Simulation summary

Q: What does GGA-PBEsol give for the (20-21) surface of Sc2B3C (P6/mmm)?
A: The E$_{surf}$ is 2.59 J m⁻².

Task: estimate the r²SCAN result for a (0001) slab of TiTaP$_{2}$ (R$\bar{3}$m).
Answer: E$_{surf}$ 0.88 J m⁻²